Computed values

Na5PbO5 (space group C2/m); DFT (r2SCAN); Fermi-level density of states g(EF) in the presence of SOC 0.26 per eV per atom
HfRh2Zr (space group Cmcm); DFT (r2SCAN); Fermi-level density of states g(EF) in the presence of SOC 0.37 per eV per atom; E_coh with spin-orbit coupling 6.46 eV atom⁻¹
NbPt9Cu2 (space group P4/mmm); DFT (r2SCAN); Fermi-level density of states g(EF) in the presence of SOC 1.00 per eV per atom; E_coh with spin-orbit coupling 5.36 eV atom⁻¹
La6P2SnTe3 (space group C2/m); r2SCAN+rVV10; Fermi-level density of states g(EF) in the presence of SOC 0.42 per eV per atom
Ga2BiSb (space group P-4m2); r2SCAN+rVV10; Fermi-level density of states g(EF) in the presence of SOC 0.03 per eV per atom
BaTe6 (space group P21/m); r2SCAN+rVV10; Fermi-level density of states g(EF) in the presence of SOC 0.28 per eV per atom
PtSbTe (space group Pmn21); r2SCAN+rVV10; Fermi-level density of states g(EF) in the presence of SOC 0.55 per eV per atom
AlPdPtY (space group P-3m1); DFT (r2SCAN); Fermi-level density of states g(EF) in the presence of SOC 0.51 per eV per atom
CaIn3Ir (space group Pnma); DFT (r2SCAN); Fermi-level density of states g(EF) in the presence of SOC 0.50 per eV per atom
AsSc4SiTe2 (space group P2/m); DFT (r2SCAN); Fermi-level density of states g(EF) in the presence of SOC 0.33 per eV per atom
Ba2Te7TiU (space group Pnma); r2SCAN+rVV10; Fermi-level density of states g(EF) in the presence of SOC 0.28 per eV per atom
Hf4C3P (space group R-3m); DFT (r2SCAN); Fermi-level density of states g(EF) in the presence of SOC 0.13 per eV per atom; E_coh with spin-orbit coupling 7.44 eV atom⁻¹
Au2Cu2Pt (space group Cmmm); DFT (r2SCAN); Fermi-level density of states g(EF) in the presence of SOC 0.35 per eV per atom
As2BaPt2 (space group C2/m); DFT (r2SCAN); Fermi-level density of states g(EF) in the presence of SOC 0.06 per eV per atom
Ba2PdRhSn4 (space group Amm2); DFT (r2SCAN); Fermi-level density of states g(EF) in the presence of SOC 0.42 per eV per atom
IrPdZr4 (space group Cmmm); DFT (r2SCAN); Fermi-level density of states g(EF) in the presence of SOC 0.59 per eV per atom